Simulation summary

an adlayer of tmm on Ru(0001) (1.02 nm² cell, tmm: trimethylenemethane) was studied in RPBE//rev-vdW-DF2, where its mean formation energy per adsorbate (1.0 per nm², against CH4(g) and H2(g)) equals 3.77 eV, its mean formation energy per adsorbate (2.0 per nm², against CH4(g) and H2(g)) equals 3.94 eV, its mean formation energy per adsorbate (2.9 per nm², against CH4(g) and H2(g)) equals 4.16 eV and its mean formation energy per adsorbate (3.9 per nm², against CH4(g) and H2(g)) equals 4.61 eV.
Within r²SCAN+rVV10//rev-vdW-DF2, the Br(ad) layer on Sc/Si-terminated ScSi(010) (cell edges c < a < b) (slab area 1.16 × 10⁻¹⁴ cm² per cell) (remark: not checked against measurements; at best metastable in rev-vdW-DF2; the program warned about an electronic state) is found to have a mean formation energy per adsorbate (9.5 per nm², against Br2(g)) of -2.27 eV.
Within rev-vdW-DF2, atomic N adlayer on Cu(111) (slab area 0.9 × 10⁻¹⁴ cm² per cell) is found to have a mean formation energy per adsorbate (1.1 per nm², against N2(g)) of 1.29 eV.
Within optB88-vdW//rev-vdW-DF2, the (CH3)3CN adlayer on the Si-terminated Mo5Si3(110) surface (slab area 1.01 × 10⁻¹⁴ cm² per cell) (remark: not checked against measurements; the surface itself rearranges; at best metastable in rev-vdW-DF2; a forced packing, past saturation) is found to have a mean formation energy per adsorbate (6.0 per nm², against CH4(g), NH3(g) and H2(g)) of 3.96 eV.
Within RPBE//rev-vdW-DF2, the CH overlayer on NiSi(010) (mixed Ni/Si termination, b < a < c) (slab area 1.16 × 10⁻¹⁴ cm² per cell) (remark: not checked against measurements; the surface itself rearranges) is found to have a mean formation energy per adsorbate (8.7 per nm², against CH4(g) and H2(g)) of 1.80 eV, a mean formation energy per adsorbate (10.4 per nm², against CH4(g) and H2(g)) of 1.96 eV and a mean formation energy per adsorbate (13.9 per nm², against CH4(g) and H2(g)) of 2.19 eV.
Within r²SCAN+rVV10//rev-vdW-DF2, NH2 adsorbed on Al/Rh-terminated RhAl(110) (slab area 1.01 × 10⁻¹⁴ cm² per cell) (remark: not checked against measurements; the surface itself rearranges; at best metastable in rev-vdW-DF2; a forced packing, past saturation) is found to have a mean formation energy per adsorbate (15.8 per nm², against NH3(g) and H2(g)) of 0.41 eV.
nitrogen adlayer on TiN(100) with mixed N/Ti termination (slab area 1.07 × 10⁻¹⁴ cm² per cell) was studied in r²SCAN+rVV10//rev-vdW-DF2 (remark: not checked against measurements), where its mean formation energy per adsorbate (0.9 per nm², against N2(g)) equals 0.94 eV.
Within RPBE//rev-vdW-DF2, the (100) facet of δ-Ni2Si (b < a < c setting), Ni-terminated, with adsorbed SiCl (slab area 1.05 × 10⁻¹⁴ cm² per cell) (remark: not checked against measurements) is found to have a mean formation energy per adsorbate (1.0 per nm², against SiH4(g), HCl(g) and H2(g)) of -1.43 eV, a mean formation energy per adsorbate (5.7 per nm², against SiH4(g), HCl(g) and H2(g)) of -1.29 eV, a mean formation energy per adsorbate (7.6 per nm², against SiH4(g), HCl(g) and H2(g)) of -1.28 eV, a mean formation energy per adsorbate (8.6 per nm², against SiH4(g), HCl(g) and H2(g)) of -1.09 eV, a mean formation energy per adsorbate (9.6 per nm², against SiH4(g), HCl(g) and H2(g)) of -0.93 eV and a mean formation energy per adsorbate (10.5 per nm², against SiH4(g), HCl(g) and H2(g)) of -0.72 eV.
Within optB88-vdW//rev-vdW-DF2, atomic C adlayer on Ni(111) (slab area 0.85 × 10⁻¹⁴ cm² per cell) (remark: not checked against measurements) is found to have a mean formation energy per adsorbate (1.2 per nm², against CH4(g) and H2(g)) of 1.58 eV and a mean formation energy per adsorbate (4.7 per nm², against CH4(g) and H2(g)) of 1.58 eV.
Within optB88-vdW//rev-vdW-DF2, a layer of atomic carbon adsorbed on the silicon-terminated (10-11) face of hexagonal MoSi2 (slab area 1.07 × 10⁻¹⁴ cm² per cell) (remark: not checked against measurements; the surface itself rearranges) is found to have a mean formation energy per adsorbate (3.7 per nm², against CH4(g) and H2(g)) of 1.82 eV, a mean formation energy per adsorbate (5.6 per nm², against CH4(g) and H2(g)) of 1.77 eV, a mean formation energy per adsorbate (7.5 per nm², against CH4(g) and H2(g)) of 1.94 eV, a mean formation energy per adsorbate (10.3 per nm², against CH4(g) and H2(g)) of 2.13 eV and a mean formation energy per adsorbate (11.2 per nm², against CH4(g) and H2(g)) of 2.19 eV.
an adlayer of N(CH3)2 on Mo(110) (1.12 nm² cell) was studied in rev-vdW-DF2 (remark: a forced packing, past saturation), where its mean formation energy per adsorbate (6.2 per nm², against CH4(g), NH3(g) and H2(g)) equals 1.40 eV.
an adlayer of atomic Al on Pt(111) (1.29 nm² cell) was studied in rev-vdW-DF2 (remark: not checked against measurements), where its mean formation energy per adsorbate (14.8 per nm², against Al(s)) equals -1.07 eV and its mean formation energy per adsorbate (15.5 per nm², against Al(s)) equals -0.94 eV.
Within rev-vdW-DF2, an adlayer of SiCl on the Si-terminated (011) surface of MnP-type RhSi (lattice parameters b < a < c) (slab area 1.58 × 10⁻¹⁴ cm² per cell) (remark: not checked against measurements; at best metastable in rev-vdW-DF2; lies above a mixture of thinner and denser layers in rev-vdW-DF2) is found to have a mean formation energy per adsorbate (8.2 per nm², against SiH4(g), HCl(g) and H2(g)) of -1.48 eV and a mean formation energy per adsorbate (8.8 per nm², against SiH4(g), HCl(g) and H2(g)) of -1.41 eV.
Within optB88-vdW//rev-vdW-DF2, the OH(ads) layer on C49-TiSi2(021) (Si-term., a < c < b) (slab area 1.36 × 10⁻¹⁴ cm² per cell) (remark: not checked against measurements) is found to have a mean formation energy per adsorbate (0.7 per nm², against H2O(g) and H2(g)) of -1.37 eV, a mean formation energy per adsorbate (2.2 per nm², against H2O(g) and H2(g)) of -1.34 eV, a mean formation energy per adsorbate (3.7 per nm², against H2O(g) and H2(g)) of -1.29 eV, a mean formation energy per adsorbate (5.9 per nm², against H2O(g) and H2(g)) of -1.24 eV and a mean formation energy per adsorbate (7.4 per nm², against H2O(g) and H2(g)) of -1.23 eV.
Within r²SCAN+rVV10//rev-vdW-DF2, an adlayer of N(CH3)2 on Al/Ir-terminated IrAl(110) (1.02 nm² cell) (remark: not checked against measurements) is found to have a mean formation energy per adsorbate (1.0 per nm², against CH4(g), NH3(g) and H2(g)) of 1.51 eV, a mean formation energy per adsorbate (2.0 per nm², against CH4(g), NH3(g) and H2(g)) of 1.44 eV, a mean formation energy per adsorbate (2.9 per nm², against CH4(g), NH3(g) and H2(g)) of 1.47 eV, a mean formation energy per adsorbate (3.9 per nm², against CH4(g), NH3(g) and H2(g)) of 1.44 eV, a mean formation energy per adsorbate (4.9 per nm², against CH4(g), NH3(g) and H2(g)) of 1.91 eV and a mean formation energy per adsorbate (5.9 per nm², against CH4(g), NH3(g) and H2(g)) of 2.24 eV.
Within rev-vdW-DF2, an adlayer of Cp on Al-terminated θ-CuAl2(001) (1.83 nm² cell) (remark: not checked against measurements; lies above a mixture of thinner and denser layers in rev-vdW-DF2) is found to have a mean formation energy per adsorbate (3.3 per nm², against CH4(g) and H2(g)) of 5.27 eV.
an adlayer of EtCp on Rh(211) (1.78 nm² cell) was studied in optB88-vdW//rev-vdW-DF2 (remark: not checked against measurements), where its mean formation energy per adsorbate (0.6 per nm², against CH4(g) and H2(g)) equals 4.47 eV, its mean formation energy per adsorbate (1.1 per nm², against CH4(g) and H2(g)) equals 4.47 eV, its mean formation energy per adsorbate (1.7 per nm², against CH4(g) and H2(g)) equals 4.54 eV, its mean formation energy per adsorbate (2.2 per nm², against CH4(g) and H2(g)) equals 4.60 eV, its mean formation energy per adsorbate (2.8 per nm², against CH4(g) and H2(g)) equals 4.98 eV and its mean formation energy per adsorbate (3.4 per nm², against CH4(g) and H2(g)) equals 5.36 eV.
an EtCp overlayer on the (111) face of iridium (slab area 1.61 × 10⁻¹⁴ cm² per cell) was studied in optB88-vdW//rev-vdW-DF2 (remark: not checked against measurements; a forced packing, past saturation), where its mean formation energy per adsorbate (4.3 per nm², against CH4(g) and H2(g)) equals 6.34 eV.
Within optB88-vdW//rev-vdW-DF2, an adsorbed layer of bromine atoms on the Si termination of TiSi(210) (lattice constants a > c > b) (slab area 0.97 × 10⁻¹⁴ cm² per cell) (remark: not checked against measurements; at best metastable in rev-vdW-DF2; may be far too high, as forms that rebuild the surface were set aside) is found to have a mean formation energy per adsorbate (12.3 per nm², against Br2(g)) of -0.96 eV.
Within optB88-vdW//rev-vdW-DF2, atomic F adsorbed on Si-terminated PtSi(011) (axes b < a < c) (slab area 1.58 × 10⁻¹⁴ cm² per cell) (remark: not checked against measurements) is found to have a mean formation energy per adsorbate (0.6 per nm², against F2(g)) of -4.54 eV, a mean formation energy per adsorbate (2.5 per nm², against F2(g)) of -4.55 eV and a mean formation energy per adsorbate (5.1 per nm², against F2(g)) of -4.55 eV.
Within rev-vdW-DF2, the CN/ZrSi2(021) adlayer (Si-terminated substrate, axes c < a < b) (slab area 0.92 × 10⁻¹⁴ cm² per cell) (remark: not checked against measurements; the surface itself rearranges; at best metastable in rev-vdW-DF2; lies above a mixture of thinner and denser layers in rev-vdW-DF2; may be far too high, as forms that rebuild the surface were set aside) is found to have a mean formation energy per adsorbate (10.9 per nm², against CH4(g), NH3(g) and H2(g)) of 2.52 eV and a mean formation energy per adsorbate (14.2 per nm², against CH4(g), NH3(g) and H2(g)) of 2.44 eV.
atomic phosphorus on the Ru/Si-terminated (110) face of CsCl-structured RuSi (slab area 0.97 × 10⁻¹⁴ cm² per cell) was studied in RPBE//rev-vdW-DF2 (remark: not checked against measurements; lies above a mixture of thinner and denser layers in rev-vdW-DF2), where its mean formation energy per adsorbate (12.3 per nm², against PH3(g) and H2(g)) equals -0.14 eV.
layer of O adatoms on the Al-terminated (110) surface of Al3Ta (slab area 1.4 × 10⁻¹⁴ cm² per cell) was studied in rev-vdW-DF2 (remark: not checked against measurements; the surface itself rearranges; lies above a mixture of thinner and denser layers in rev-vdW-DF2), where its mean formation energy per adsorbate (12.9 per nm², against O2(g)) equals -4.08 eV.
Al/Co-terminated CoAl(110) with an adlayer of Cl atoms (slab area 0.91 × 10⁻¹⁴ cm² per cell) was studied in RPBE//rev-vdW-DF2 (remark: not checked against measurements; at best metastable in rev-vdW-DF2), where its mean formation energy per adsorbate (13.2 per nm², against Cl2(g)) equals -0.87 eV.
Within optB88-vdW//rev-vdW-DF2, layer of N adatoms on the Si-terminated (111) surface of CoSi2 (slab area 1.12 × 10⁻¹⁴ cm² per cell) (remark: not checked against measurements) is found to have a mean formation energy per adsorbate (0.9 per nm², against N2(g)) of 0.38 eV.
a layer of adsorbed acetylacetonate ligands on the Al/Sc-terminated Al3Sc(111) surface (1.16 nm² cell, acac: acetylacetonate) was studied in RPBE//rev-vdW-DF2 (remark: not checked against measurements; the surface itself rearranges), where its mean formation energy per adsorbate (3.4 per nm², against CH4(g), H2O(g) and H2(g)) equals 5.85 eV.
Within r²SCAN+rVV10//rev-vdW-DF2, an adlayer of iPr-amd on Co(0001) (1.33 nm² cell, iPr-amd: N,N'-diisopropylacetamidinate) (remark: not checked against measurements) is found to have a mean formation energy per adsorbate (0.8 per nm², against CH4(g), NH3(g) and H2(g)) of 6.00 eV.
Within optB88-vdW//rev-vdW-DF2, a homoepitaxial W adatom layer on W(110) (slab area 1.14 × 10⁻¹⁴ cm² per cell) (remark: not checked against measurements; lies above a mixture of thinner and denser layers in rev-vdW-DF2) is found to have a mean formation energy per adsorbate (3.5 per nm², against W(s)) of 0.86 eV, a mean formation energy per adsorbate (5.3 per nm², against W(s)) of 0.77 eV, a mean formation energy per adsorbate (7.0 per nm², against W(s)) of 0.53 eV, a mean formation energy per adsorbate (8.8 per nm², against W(s)) of 0.48 eV, a mean formation energy per adsorbate (10.5 per nm², against W(s)) of 0.32 eV and a mean formation energy per adsorbate (12.3 per nm², against W(s)) of 0.20 eV.
layer of C adatoms on the Si-terminated (10-12) surface of NbSi2 (slab area 1.53 × 10⁻¹⁴ cm² per cell) was studied in RPBE//rev-vdW-DF2 (remark: not checked against measurements; the surface itself rearranges; at best metastable in rev-vdW-DF2; lies above a mixture of thinner and denser layers in rev-vdW-DF2), where its mean formation energy per adsorbate (7.8 per nm², against CH4(g) and H2(g)) equals 2.55 eV, its mean formation energy per adsorbate (9.1 per nm², against CH4(g) and H2(g)) equals 2.64 eV and its mean formation energy per adsorbate (9.8 per nm², against CH4(g) and H2(g)) equals 2.66 eV.
Within optB88-vdW//rev-vdW-DF2, an adlayer of TiCp on Al-terminated γ-TiAl(110) (1.83 nm² cell) (remark: not checked against measurements; at best metastable in rev-vdW-DF2; a forced packing, past saturation) is found to have a mean formation energy per adsorbate (4.9 per nm², against Ti(s), CH4(g) and H2(g)) of 4.70 eV.
Within r²SCAN+rVV10//rev-vdW-DF2, layer of I adatoms on the Si-terminated (10-12) surface of TaSi2 (slab area 1.53 × 10⁻¹⁴ cm² per cell) (remark: not checked against measurements) is found to have a mean formation energy per adsorbate (0.7 per nm², against I2(g)) of -1.75 eV, a mean formation energy per adsorbate (2.6 per nm², against I2(g)) of -1.78 eV, a mean formation energy per adsorbate (3.9 per nm², against I2(g)) of -1.74 eV, a mean formation energy per adsorbate (5.2 per nm², against I2(g)) of -1.72 eV and a mean formation energy per adsorbate (6.5 per nm², against I2(g)) of -1.54 eV.
the OH adlayer on the Al-terminated RuAl(100) surface (slab area 1.07 × 10⁻¹⁴ cm² per cell) was studied in optB88-vdW//rev-vdW-DF2 (remark: not checked against measurements), where its mean formation energy per adsorbate (0.9 per nm², against H2O(g) and H2(g)) equals -1.47 eV, its mean formation energy per adsorbate (3.7 per nm², against H2O(g) and H2(g)) equals -1.64 eV, its mean formation energy per adsorbate (5.6 per nm², against H2O(g) and H2(g)) equals -1.65 eV, its mean formation energy per adsorbate (7.4 per nm², against H2O(g) and H2(g)) equals -1.55 eV and its mean formation energy per adsorbate (14.9 per nm², against H2O(g) and H2(g)) equals -1.27 eV.